Crystal  Symmetry  Functional  Mean Bader charge on potassium atoms [e]  Mean Bader charge on lead atoms [e]  Mean Bader charge on tin atoms [e]  Mean Bader charge on antimony atoms [e]
SnPbK2Sb2  P3m1, No. 156  r2SCAN+rVV10  0.74  0.14  0.02  -0.82